First-principles data

With optB88-vdW//rev-vdW-DF2, we obtain for the reaction Mo(PhEt)2* → Mo(cyclo[C(CHCH3)CHCHCHCHCH])(PhEt)* + H* on Mo(321) precovered with 0.6 PhEt per nm² (1.67 nm² cell, PhEt: ethylbenzene) (remark: the same calculation in rev-vdW-DF2 missed its lab check on clean surfaces' barriers; it binds differently on the clean surface) a ΔE<sub>a</sub>,app (covered − clean), with gas-phase reference states of 0.27 eV.
Calculations on the recoil ejection of SiH3 from the surface of initially bare Si(111), with adatoms and rest atoms (2×2), then modified (added H: 15.6 per nm²) (kick along the outward normal to the group SiH3 as a whole, which has 1 Si-Si bond to the surface and whose Si lies 0.73 Å below the highest atom, 1.54 nm² cell at 0 K, one trajectory after a recoil of 3.928 eV) with r2SCAN molecular dynamics yield a vertical displacement of SiH<sub>3</sub> at 12.38 fs of 0.58 angstrom, a vertical displacement of SiH<sub>3</sub> at 22.9 fs of 1.01 angstrom, a vertical displacement of SiH<sub>3</sub> at 38.3 fs of 1.51 angstrom, a vertical displacement of SiH<sub>3</sub> at 60.3 fs of 2.01 angstrom and a vertical displacement of SiH<sub>3</sub> at 93.3 fs of 2.51 angstrom.
With r2SCAN meta-GGA, we obtain for the Ru_Cu + C_i defect complex in CuAl<sub>2</sub> (copper dialuminide) (I4/mcm) (theta-phase crystal structure, 96 atomic sites per supercell) (remark: not checked against measurements) a maximum binding energy among the configurations examined (attraction positive) of 0.210 eV.
With binary-encounter-Bethe (BEB) theory on G0W0 levels//ωB97X-D3(BJ), we obtain for gaseous SiMe2(OiPr) (name: isopropoxodimethylsilicon) (remark: not checked against measurements) a rate coefficient for ionization by electron impact (Maxwell–Boltzmann distribution, k_BT_e = 2 eV) of 6.5e-16 m³/s, a rate coefficient for ionization by electron impact (Maxwell–Boltzmann distribution, k_BT_e = 3 eV) of 4.4e-15 m³/s, a rate coefficient for ionization by electron impact (Maxwell–Boltzmann distribution, k_BT_e = 5 eV) of 2.7e-14 m³/s and a rate coefficient for ionization by electron impact (Maxwell–Boltzmann distribution, k_BT_e = 10 eV) of 1.4e-13 m³/s.
With r2SCAN meta-GGA, we obtain for InGaZnO<sub>4</sub> (space group R3m) doped with 3.1×10²¹ cm⁻³ B on 25% of the Zn sites (crystal with Ga and Zn in separate layers, periodic array of neutral dopants, at the undoped r2SCAN lattice, a competing form, site symmetry 3m) (remark: not checked against measurements) an energy relative to the preferred form with site symmetry m of 0.17 eV, an average distance from B to its nearest neighbors of 1.545 angstrom, a distance from B to its closest neighboring atom of 1.529 angstrom, a max. B NN distance of 1.551 angstrom and a distance of B from the ideal lattice position of 0.05 angstrom.
With GGA-PBEsol, we obtain for a single Co adatom on Cu(111) with Ni in a quarter of its top layer (remark: the same calculation in r2SCAN+rVV10 missed its lab check on metal adatoms; the added element's arrangement is assumed) an E<sub>b</sub> of the adatom relative to the free atom (negative = bound) of -3.641 eV.
With rev-vdW-DF2, we obtain for the AlI–H bond-breaking step AlHI* → AlI* + H* on Al-terminated D023-ZrAl<sub>3</sub>(110) an aluminum-hydrogen distance in the activated complex (bond being broken) of 3.25 angstrom, a magnitude of the TS imaginary frequency with the slab atoms held fixed of 265 1/cm, a net charge on the adsorbate at the saddle point (Bader partitioning) of -0.95 e and a zero-point energy correction to the forward activation energy of -0.05 eV.
With DD-r2SCAN, we obtain for the (V<sub>As</sub>–C<sub>As</sub>) defect complex in zincblende gallium arsenide (F-43m) (spin magnetic moments of 1 and 0 μB in charge states -1 and -2, respectively) (remark: one charge is never the lowest (negative U); the pair isn't bound at some charges; one vibration describes it poorly; the carrier changes its orbital on the way; such barriers missed their lab check, and real ones can be far lower) a classical electron capture barrier at charge -1 from the configuration coordinate diagram of 0.10 eV, a Marcus barrier height for electron trapping at the defect with charge -1 of 0.07 eV and a Marcus-theory energy barrier to hole capture, initial charge -2 of 0.17 eV.
Calculations on the gas-phase dissociative ionization e⁻ + GaCp3 → GaCp2⁺ + Cp + 2 e⁻ with ωB97M-V//ωB97X-D3(BJ) (remark: not checked against measurements) yield a thermochemical onset at 0 K of 8.21 eV.
With HSE06 hybrid DFT, we obtain for Ta on Hf's site next to Y on Zr's site in HfZrO4 (Pc) (polar orthorhombic phase, Hf and Zr in alternate (001) planes, charge +1, spin 1/2, about C1 symmetry, nucleus: Y with 8 O at 2.19 to 3.02 Å, part of the defect, 2.38 Å from the atom with the most spin) (remark: a lower, rearranged state exists) a Voronoi spin population of the atom of -0.002 electrons and a N<sub>d</sub>↑ − N<sub>d</sub>↓ in the atom's PAW sphere of -0.003 electrons.
With RPBE//rev-vdW-DF2, we obtain for the reaction Sc(N(CH3)2)3(g) + SiH3CH3(g) → ScSi(s) + 3 CH3NCH2(g) + 5/2 H2(g) + CH4(g) (remark: this method missed its lab check, putting depositions too far uphill) an E<sub>elec</sub>(products) − E<sub>elec</sub>(reactants) of 2.09 eV, a Gibbs free energy of reaction at 200 °C and 1 bar partial pressure of each gas of -1.11 eV, a Gibbs free energy of reaction at 300 °C and 1 bar partial pressure of each gas of -1.68 eV and a Gibbs free energy of reaction at 400 °C and 1 bar partial pressure of each gas of -2.26 eV.
With PBE0-D3(BJ)//ωB97X-D3(BJ), we obtain for the gas-phase dissociative electron attachment e⁻ + Sc(tBu)Cl2 → ScCl2 + tBu⁻ (remark: not checked against measurements) a thermochemical onset at 0 K of 2.86 eV.
With BEEF-vdW + harmonic transition-state theory on rescaled rev-vdW-DF2 geometries and vibrations, we obtain for S migration (outward) at NbSi<sub>2</sub>(10-12) (Si termination) (1.0 at./nm² of S, subsurface-to-surface migration between the most stable sites, starting depth up to 2.15 Å) (remark: not checked against measurements; a host atom moved far off its site; metastable, as a structure with a displaced host atom lies over 1 eV lower; a lower route may have been missed; rough, as the saddle is mainly a motion of other atoms; the saddle leads to a state with a displaced host atom) a rate constant at 200 °C expressed as log₁₀(k/s⁻¹) of 11.0, a rate constant at 300 °C expressed as log₁₀(k/s⁻¹) of 11.3 and a rate constant at 400 °C expressed as log₁₀(k/s⁻¹) of 11.5.
Calculations on a free-standing rock-salt (Fm-3m) ZnO(110) slab with 10 cation layers (2 by 2 cell, each surface having taken up 3 H<sub>2</sub>O for every 51 Å²) with r2SCAN+rVV10 (remark: not checked against measurements) yield a surface stress along the 6.02 Å cell edge (tensile positive) of -1.98 N/m, an in-plane surface stress normal to the 6.02 Å lattice vector (positive = tensile) of -1.21 N/m and an absolute shear surface stress along the 6.02 Å lattice vector of 0.15 N/m.
With PBEsol ΔSCF on r2SCAN+rVV10 geometries, we obtain for an O atom (in C5H4F3O2, which has no bond to the surface; bonded to C; accepting 2 H bonds from N; one of 2 alike) of reacted trifluoroacetylacetone (enol) (split into C5H4F3O2 (with no bond to the surface) and H (on N)) on NH<sub>2</sub>- and NH-covered beta-phase Si<sub>3</sub>N<sub>4</sub>(0001) (6.0 and 6.0 per nm², respectively) (areal coverage of 0.67 per square nanometer) (remark: not checked against measurements; other products may be lower) a core-level O 1s binding-energy shift (relative to O bonded to C in gaseous Htfac) of -3.03 eV.
Calculations on interstitial O near the interface of HfO<sub>2</sub>/SiO<sub>2</sub> on Si(110) (0.4 Å into Si from interface 1, upper Si(110)/SiO<sub>2</sub> interface, 2 Si bonds at q = 0, 2 Si bonds at q = -2) with HISS (remark: one site in one model; one charge is only metastable; its depth differs with its charge; the same calculation in HSE06 missed its lab check) yield a 0/-2 CTL with respect to the VBM of Si of 2.26 eV.